Substitutional copper on the cobalt site (16-fold site) in cubic ZrCo5 (space group F-43m, no. 216) (1-in-20 replacement) was studied in PBEsol+DMFT, where its maximum dynamically screened moment of a d shell in the paramagnetic state equals 1.566 μB and its largest instantaneous d-shell magnetic moment equals 1.848 μB.
Within DFT-PBEsol, substitutional cadmium on the germanium site in tetragonal MnGaGe (space group P4/nmm, no. 129) (1-in-8 replacement) is found to have a lattice parameter a of 3.877 angstrom, a cell parameter along the c axis of 5.857 angstrom, a ⟨dNN⟩ (dopant site, 9-fold coordination) of 2.678 angstrom and a ΔV_atom/V_atom of 1.824 %.
A (010) slab of orthorhombic Cd2ZnSe3 (space group Imm2, no. 44) (film 18.9 angstroms in thickness) was studied in DFT-r2SCAN, where its specific surface energy equals 0.38 J/m^2.
orthorhombic Ba3LaTe4 (space group Cmmm, no. 65) was studied in r2SCAN+D3(BJ)-ATM+SOC, where its density of states within about 0.4 eV of the Fermi energy equals 0.420 states/eV per atom.
A neutral barium monovacancy (site 2 of 2) in tetragonal Ba8AgAs5 (space group I-4, no. 82) (simulation box of 28 atoms) was studied in vdW-DF-C09, where its calculated maximum gap around the Fermi energy equals 0.835 eV and its calculated occupied-unoccupied gap equals 0.835 eV.
A (001) slab of monoclinic Fe2Pd8Al (space group C2/m, no. 12) (film 17.4 angstroms in thickness) was studied in EAM (force field), where its specific surface energy equals 1.94 J/m^2.
Within DFT (LDA), a neutral indium monovacancy (site 2 of 2) in orthorhombic In3AlSb4 (space group Amm2, no. 38) (relative to the pure elements, supercell of 32 atoms) (remark: doubtful: it includes the strain energy of another functional's geometry) is found to have an energy of formation of 2.67 eV.
Within DFT-HSE06, a (110) slab of tetragonal CoNi4 (space group I4/m, no. 87) (film 7.8 angstroms in thickness) is found to have a vacuum work function of 4.13 eV.
Within HSEsol, LaZn2GaGe (space group Cmme) is found to have a density of states within about 0.4 eV of the Fermi energy of 0.170 states/eV per atom.
A (010) slab of monoclinic Ag3Al5 (space group Cm, no. 8) (film 5.8 angstroms in thickness) was studied in DFT-HSE06, where its vacuum work function equals 4.22 eV.
trigonal LiRhS2 (space group P-3m1, no. 164) was studied in DFT-PBEsol, where its mh* (harmonic average over directions) equals 1.155 m_0, its polycrystalline shear modulus in the Voigt-Reuss-Hill approximation equals 40.84 GPa, its Young's modulus (Voigt–Reuss–Hill average) equals 103.9 GPa, its elastic stiffness c11 equals 173.3 GPa and its elastic stiffness c12 equals 62.73 GPa.
Substitutional iron on the molybdenum site in tetragonal La2MoO5 (space group I4/m, no. 87) (1-in-4 replacement) was studied in DFT-r2SCAN, where its M_tot per cell equals 2.001 μB and its max. atomic spin moment ms equals 1.537 μB.